DFT results

atomic C on the Si-terminated MnP-type RhSi(011) surface, lattice setting b < a < c, 1.3 × 10¹⁴ C atoms/cm², preferred site | rev-vdW-DF2 | maximum host-atom displacement 0.30 angstrom | energy penalty for host lattice deformation 0.58 eV
N occupying an interstitial site under the Si-terminated (021) face of C49-TiSi2, axes a < c < b, the most weakly bound atom of an adsorbed layer of 9.8 N atoms/nm² (8 per cell), with the others left on the surface, most stable site up to 2.37 Å deep | rev-vdW-DF2 (remark: the real surface would probably be partly covered by its own adatoms; the layer reconstructs the surface, and other reconstructions may be lower; a whole plane shifted sideways, so it may depend on the slab's size) | maximal host-lattice displacement u_max produced jointly by all N atoms in the cell 1.01 angstrom | energy needed to deform the host lattice to accommodate all N atoms in the cell 5.24 eV
first-order saddle point for N diffusion into the stepped Rh(211) surface, 5.6 atoms of N per nm² adsorbed (4 per cell), weakest-bound atom between its most favourable site at most 2.15 Å below the surface and its most favourable site 2.15–4.3 Å below, the others remaining on the surface | rev-vdW-DF2 | maximal host-lattice displacement u_max produced jointly by all N atoms in the cell 0.48 angstrom | energy needed to deform the host lattice to accommodate all N atoms in the cell 1.86 eV
F penetration TS at CoSi(100) (Co/Si-terminated), end states: most stable surface site and most stable subsurface site down to 2.15 Å, moving atom: the most weakly adsorbed of 4 F per cell (5.1 nm⁻²), others remain adsorbed | rev-vdW-DF2 (remark: the saddle leads to a state with another adatom moved) | maximal host-lattice displacement u_max produced jointly by all F atoms in the cell 1.14 angstrom | energy needed to deform the host lattice to accommodate all F atoms in the cell 2.25 eV
atomic O on the Ir(211) stepped surface, O coverage 5.5 atoms/nm² (4 per cell), most weakly bound adatom at its most stable site, the rest staying adsorbed | rev-vdW-DF2 | maximal host-lattice displacement u_max produced jointly by all O atoms in the cell 0.16 angstrom | energy needed to deform the host lattice to accommodate all O atoms in the cell 0.55 eV
N/Cu(111), N coverage 9.9 atoms/nm² (5 per cell), most weakly bound adatom at its most stable site, the rest staying adsorbed | rev-vdW-DF2 (remark: the layer reconstructs the surface, and other reconstructions may be lower; metastable, as a structure with two adatoms bonded lies lower) | maximal host-lattice displacement u_max produced jointly by all N atoms in the cell 1.43 angstrom | energy needed to deform the host lattice to accommodate all N atoms in the cell 2.71 eV
interstitial O atom in the subsurface layers of the Si/Ti-terminated Ti5Si3(0001) slab, 2 O* per cell, areal density 4.2 nm⁻², weakest-binding one moved to its minimum-energy site 2.15–4.3 Å under the surface, other O* staying adsorbed | rev-vdW-DF2 (remark: run without spin, though it may be magnetic) | maximal host-lattice displacement u_max produced jointly by all O atoms in the cell 0.20 angstrom | energy needed to deform the host lattice to accommodate all O atoms in the cell 0.48 eV